DFT results

crystal  symmetry  case  functional  result
Ag4SrP2  R-3m  -  GGA-PBEsol  lowest optical-branch frequency at the BZ center (negative for an imaginary mode) 53.36 cm^-1
Ba1 O10 Si2 Sr5  Fmm2  -  HSE03  calculated band-gap energy 4.96 eV
Ca2 Ni1 Rh3  R-3m  under uniaxial strain of +1% in the [1-100] direction  GGA-PBEsol  lowest optical-branch frequency at the BZ center (negative for an imaginary mode) 103.0 cm^-1
TaW4  R-3m  -  r²SCAN  calculated band-gap energy 0.00 eV